DFT results

When the Σ81 (778)[1-10] symmetric tilt grain boundary in bcc W is calculated with r2SCAN (remark: this method missed its lab check), the grain boundary energy per unit area is 2.689 J m-2 and the interfacial excess volume per unit area is 0.32 angstrom. When the asymmetric 44.4° grain boundary (1 -11 5)/(-1 -1 1) (Σ21) in bcc Mo is calculated with PBEsol (remark: not checked against measurements), the grain boundary energy per unit area is 2.12 J m-2. We ran PBEsol on the fcc Rh Σ25(430)[001] STGB (remark: the same calculation in r2SCAN missed its lab check) and found that its grain boundary energy per unit area is 1.545 J m-2. We ran r2SCAN on hcp Ru asymmetric GB, 61°, (1 1̄ 0 1)/(8 3̄ 5̄ 7̄) (remark: not checked against measurements) and found that its grain boundary energy per unit area is 2.14 J m-2. When the Σ = 5 (740)/(810) asymmetrical tilt boundary about [001] in face-centred cubic Cu is calculated with PBEsol (remark: the same calculation in r2SCAN missed its lab check), the grain boundary energy per unit area is 1.064 J m-2. When the asymmetric 21.8° grain boundary (1 -5 3)/(1 -17 5) (Σ21) in CsCl-type IrAl is calculated with RPBE (remark: not checked against measurements), the grain boundary energy per unit area is 1.39 J m-2.